DFT results

Formula  System  Method  Bader charge on a single Hf atom at 4.1 Å from the defect centre [e]  Bader charge on a single Hf atom at 4.4 Å from the defect centre [e]
baddeleyite-type HfO2  indium substituting for hafnium complexed with niobium substituting for hafnium (In_Hf–Nb_Hf), charge state 0  r²SCAN  2.65  2.65